At the DFT (r2SCAN) level, interstitial H (charge -1; with two electrons trapped on metals) in amorphous In-Zn-O with In:Zn = 1:5 (remark: not checked against measurements; a learned potential made the glass; without the cell's charged background, about 0.2 eV higher per unit of positive charge; with the core hole its sign may differ; most sites may ionize in a larger cell; some sites include a lasting rearrangement of the glass; most sites are probably less stable than at charge +1) shows a site-averaged initial-state chemical shift of the O 1s binding energy (mean for O up to 4 Å from the defect, OH groups excluded, relative to their own defect-free values, 8 defect sites) of -0.06 eV, an initial-state O 1s ⟨E_B(with defect) − E_B(without defect)⟩ over the same non-OH O atoms within 4 Å of the defect (minimum of 8 sites) of -0.16 eV and a maximum over 8 defect sites of the mean initial-state O 1s core-level binding-energy shift of non-hydroxyl O atoms within 4 Å of the defect, relative to the same atoms without the defect of 0.04 eV.

According to DFT (PBEsol), polar orthorhombic (Pca21) ZrO2 (clamped to the polar phase's (001) plane at -1% biaxial strain, in its own lowest orientation) (remark: not checked against measurements) has a total energy relative to the ferroelectric orthorhombic (Pca2_1) film of 0.0 meV per formula unit.

According to rev-vdW-DF2, atomic C on the Si-terminated MoSi2(112) surface (tetragonal phase) (remark: the surface itself rearranges) has a closest C(ads)–Si(surf) contact of 1.78 Å and a closest C(ads)–Mo(surf) contact of 2.12 Å.

At the RPBE//r2SCAN+rVV10 level, the reaction Hf* + 4 F* + HI(g) → Hf vacancy + HfF3I(g) + HF(g) at a top Hf atom (originally bonded to 6 F) on (100) HfF4 (surface unit cell of 1.52 nm²) (remark: r2SCAN+rVV10 missed its lab check on which materials etch) shows an overall reaction energy per removed atom of 1.15 eV.

According to hybrid DFT (HSE06), interstitial Cl in amorphous In-Zn oxide (In:Zn = 2:1) (mean over sites, Fermi level at the conduction band minimum, against ½Cl2) (remark: a learned potential made the glass; not checked against measurements) has an energy required to form the defect in charge state -1 of -0.41 eV.

According to transition-state theory on r2SCAN-D4//PBE0-D3(BJ), the gas-phase reaction GeEt4 + HF → GeEt3F + C2H6 (remark: not checked against measurements; the barrier from the reactants' complex may be much higher) has a log10(k_obs/s⁻¹) under pseudo-first-order conditions, 100 Pa co-reactant, 200 °C of -10.4, a log10(k_obs/s⁻¹) under pseudo-first-order conditions, 100 Pa co-reactant, 300 °C of -8.0 and a log10(k_obs/s⁻¹) under pseudo-first-order conditions, 100 Pa co-reactant, 400 °C of -6.3.

According to ωB97X-D3(BJ), gaseous Hf(NMe2)2(OiPr) (name: bis(dimethylamido)(isopropoxo)hafnium) has a ZPVE of 7.115 eV.

According to PBE0-D3(BJ)//ωB97X-D3(BJ), the gas-phase reaction e + ReO2Cl3 → ReO2Cl2 + Cl⁺ + 2e (remark: not checked against measurements) has a thermochemical reaction threshold ΔE(0 K) of 14.94 eV.

According to DFT (r2SCAN), S at the Σ13 (431)[-111] symmetric tilt grain boundary in fcc Cu (most stable site, one solute atom per 0.98 nm²) has a solute-to-nearest-Cu distance for the S solute of 2.24 Å, a Q_Bader(S solute) of -0.79 e and an atomic volume of the S solute (Voronoi) of 11.6 Å3.

At the DFT (r2SCAN) level, an In atom (bonded to 5 O; 2.80 Å from the defect) at an O vacancy holding one H (charge +1; as H on metal; the missing O was bonded to 4 In; nearest metals In at 2.0 Å, In at 2.2 Å, In at 2.8 Å, In at 3.0 Å and In at 3.6 Å) in amorphous In-Zn-O with In:Zn = 5:1 (remark: such values missed their lab check, which had only other elements; a learned potential made the glass) shows a ¹¹⁵In quadrupolar coupling constant C_Q of -433 MHz and a η_Q of 0.58.

According to DFT (r2SCAN), an Y_i center in diamond cubic silicon (space group Fd-3m, cubic) (μ_tot(q = +1) = 2 μB, μ_tot(q = 0) = 3 μB) (remark: the spin is unsure; from an extrapolated curve; such barriers missed their lab check, and real ones can be far lower) has a classical barrier for electron capture at charge state +1 (configuration-coordinate diagram) of 0.10 eV and a hole capture barrier E_b (classical, CCD, initial charge state q = 0) of 1.82 eV.

According to rev-vdW-DF2, the reaction CoCp(CO)2* → Co(cyclo[CCHCHCHCH])(CO)2* + H* on Si-terminated CoSi2(111) has a breaking C-H bond distance at the TS of 1.38 Å, a magnitude of the imaginary vibrational wavenumber at the saddle point, slab kept rigid of 432 cm-1, a net atomic Bader charges summed over the adsorbate in the transition state of -0.53 e and a zero-point energy correction to the forward activation energy of -0.17 eV.